Computed values

* MnB₂ in P6/mmm, no. 191: DFT (r2SCAN) (remark: not the ground state; doubtful) elastic constant C44 88.38 GPa, Voigt-Reuss-Hill Poisson ratio ν_VRH 0.217, polycrystalline longitudinal sound velocity 7.568 km s⁻¹, shear sound speed (polycrystalline) 4.551 km s⁻¹, Debye characteristic temperature from elastic data 749.6 K; vs experimental value: Debye temperature = 630 K (calorimetric, low-temperature heat capacity)
* Rb₄PBr in P6̄m2, no. 187: PET-MAD-S 1.6 (machine-learned potential) elastic constant C44 7.66 GPa
* GaAl₂SbAs₂ in I4̄m2, no. 119: SevenNet-l3i5 (machine-learned potential) elastic constant C44 32.75 GPa, Voigt-Reuss-Hill Poisson ratio ν_VRH 0.302, Vickers hardness (empirical model) 4.049 GPa, polycrystalline longitudinal sound velocity 4.749 km s⁻¹, shear sound speed (polycrystalline) 2.527 km s⁻¹, Debye characteristic temperature from elastic data 283.6 K
* GaAs in R3̄m, no. 166: GFN1-xTB (tight binding) elastic constant C44 25.77 GPa, Voigt-Reuss-Hill Poisson ratio ν_VRH 0.280, Vickers hardness (empirical model) 3.883 GPa, polycrystalline longitudinal sound velocity 4.223 km s⁻¹, shear sound speed (polycrystalline) 2.335 km s⁻¹, Debye characteristic temperature from elastic data 263.3 K; vs experimental value: GaAs (F-43m): Poisson's ratio = 0.24, longitudinal speed of sound = 5.24 km/s, transverse speed of sound = 3.35 km/s (300 K), Debye temperature = 350 K; GaAs (zinc blende, F-43m): microindentation hardness = 721 kgf/mm², or 7.07 GPa (20 g load, PMT-3 microhardness tester)
* HgMg₃S₃Se in P3m1, no. 156: SevenNet-0 (machine-learned potential) elastic constant C44 13.63 GPa, Voigt-Reuss-Hill Poisson ratio ν_VRH 0.348, polycrystalline longitudinal sound velocity 4.274 km s⁻¹, shear sound speed (polycrystalline) 2.064 km s⁻¹, Debye characteristic temperature from elastic data 236.7 K
* NbVC in P3m1, no. 156: PET-OMat-S (machine-learned potential) elastic constant C44 55.69 GPa, Voigt-Reuss-Hill Poisson ratio ν_VRH 0.338, polycrystalline longitudinal sound velocity 6.711 km s⁻¹, shear sound speed (polycrystalline) 3.322 km s⁻¹, Debye characteristic temperature from elastic data 476.8 K
* MoNiSi₂ in P4/mmm, no. 123: MACE-MPA-0 (machine-learned potential) elastic constant C44 76.48 GPa, Voigt-Reuss-Hill Poisson ratio ν_VRH 0.386, polycrystalline longitudinal sound velocity 6.950 km s⁻¹, shear sound speed (polycrystalline) 2.992 km s⁻¹, Debye characteristic temperature from elastic data 432.0 K
* MgZnO₂ in P3m1, no. 156: MACE-MPA-0 (machine-learned potential) elastic constant C44 40.91 GPa, Voigt-Reuss-Hill Poisson ratio ν_VRH 0.346, polycrystalline longitudinal sound velocity 6.678 km s⁻¹, shear sound speed (polycrystalline) 3.244 km s⁻¹, Debye characteristic temperature from elastic data 470.7 K
* fcc Pt: DFT (PBE) elastic constant C44 65.66 GPa; vs experimental value: C44 = 76.5 GPa (fcc)
* As in Im3̄m, no. 229: DFT (r2SCAN) elastic constant C44 27.54 GPa, Voigt-Reuss-Hill Poisson ratio ν_VRH 0.341, polycrystalline longitudinal sound velocity 4.429 km s⁻¹, shear sound speed (polycrystalline) 2.175 km s⁻¹, Debye characteristic temperature from elastic data 273.9 K; vs experimental value: As (rhombohedral, R-3m): Debye temperature = 275 K (298 K, calorimetric)
* L12 NbCo3 in Pm-3m: DFT (PBE) elastic constant C44 161.2 GPa, Voigt-Reuss-Hill Poisson ratio ν_VRH 0.267, polycrystalline longitudinal sound velocity 6.614 km s⁻¹, shear sound speed (polycrystalline) 3.727 km s⁻¹, Debye characteristic temperature from elastic data 539.8 K
* In₂GaSb₃ in P3m1, no. 156: MACE-MPA-0 (machine-learned potential) elastic constant C44 16.72 GPa, Voigt-Reuss-Hill Poisson ratio ν_VRH 0.305, Vickers hardness (empirical model) 2.929 GPa, polycrystalline longitudinal sound velocity 3.575 km s⁻¹, shear sound speed (polycrystalline) 1.894 km s⁻¹, Debye characteristic temperature from elastic data 194.5 K
* InAlN₂ in R3m, no. 160: PET-OMAD-S (machine-learned potential) elastic constant C44 59.81 GPa, Voigt-Reuss-Hill Poisson ratio ν_VRH 0.301, Vickers hardness (empirical model) 11.01 GPa, polycrystalline longitudinal sound velocity 6.842 km s⁻¹, shear sound speed (polycrystalline) 3.653 km s⁻¹, Debye characteristic temperature from elastic data 517.9 K
* Mg₄As₂Te in P6̄m2, no. 187: PET-OMat-S (machine-learned potential) elastic constant C44 3.71 GPa, Voigt-Reuss-Hill Poisson ratio ν_VRH 0.379, polycrystalline longitudinal sound velocity 4.086 km s⁻¹, shear sound speed (polycrystalline) 1.801 km s⁻¹, Debye characteristic temperature from elastic data 193.9 K
* HfZr₂S₆ in P3̄m1, no. 164: MACE-MPA-0 (machine-learned potential) elastic constant C44 28.64 GPa, Voigt-Reuss-Hill Poisson ratio ν_VRH 0.220, polycrystalline longitudinal sound velocity 5.424 km s⁻¹, shear sound speed (polycrystalline) 3.252 km s⁻¹, Debye characteristic temperature from elastic data 405.6 K
* CdZnS2 in P3m1, on the lattice of CdZnSe2: Stillinger-Weber (force field) elastic constant C44 32.22 GPa
* TaNbRh6 in P4/mmm: PET-OMat-S (machine-learned potential) elastic constant C44 179.9 GPa, Voigt-Reuss-Hill Poisson ratio ν_VRH 0.258, polycrystalline longitudinal sound velocity 5.901 km s⁻¹, shear sound speed (polycrystalline) 3.370 km s⁻¹, Debye characteristic temperature from elastic data 454.3 K
* ScInN2 in P3m1: PET-OMat-S (machine-learned potential) elastic constant C44 48.79 GPa
* YInN₂ in P4/mmm, no. 123: MACE-MPA-0 (machine-learned potential) elastic constant C44 85.98 GPa, Voigt-Reuss-Hill Poisson ratio ν_VRH 0.244, polycrystalline longitudinal sound velocity 6.272 km s⁻¹, shear sound speed (polycrystalline) 3.649 km s⁻¹, Debye characteristic temperature from elastic data 500.0 K
* Sn3SSe2 in P-3m1: DFT (PBE) (remark: doubtful) elastic constant C44 45.26 GPa, Voigt-Reuss-Hill Poisson ratio ν_VRH 0.242, polycrystalline longitudinal sound velocity 4.063 km s⁻¹, shear sound speed (polycrystalline) 2.371 km s⁻¹, Debye characteristic temperature from elastic data 260.5 K
* In₅N₄As in R3m, no. 160: PET-MAD-S 1.6 (machine-learned potential) elastic constant C44 34.77 GPa
* Cd3ZnSe2Te2 in P3m1: DFT (PBE) elastic constant C44 12.29 GPa, Voigt-Reuss-Hill Poisson ratio ν_VRH 0.346, polycrystalline longitudinal sound velocity 3.277 km s⁻¹, shear sound speed (polycrystalline) 1.590 km s⁻¹, Debye characteristic temperature from elastic data 168.8 K
* Cu in Fm3̄m, no. 225: DFT-LDA elastic constant C44 102.1 GPa, Voigt-Reuss-Hill Poisson ratio ν_VRH 0.348, polycrystalline longitudinal sound velocity 5.382 km s⁻¹, shear sound speed (polycrystalline) 2.597 km s⁻¹, Debye characteristic temperature from elastic data 392.5 K; vs experimental value: C44 = 75 GPa (single crystal, 300 K), Poisson's ratio = 0.35 (fcc, 293 K), longitudinal speed of sound = 5.01 km/s (298 K), transverse speed of sound = 2.27 km/s (298 K), Debye temperature = 315 K (3-layer polytype, calorimetric, Debye curve fitted where Cm = half of 3R)
* Cr₂HfCN₂ in I4/mmm, no. 139: SevenNet-l3i5 (machine-learned potential) (remark: not the ground state) elastic constant C44 107.5 GPa, Voigt-Reuss-Hill Poisson ratio ν_VRH 0.288, polycrystalline longitudinal sound velocity 7.225 km s⁻¹, shear sound speed (polycrystalline) 3.940 km s⁻¹, Debye characteristic temperature from elastic data 602.1 K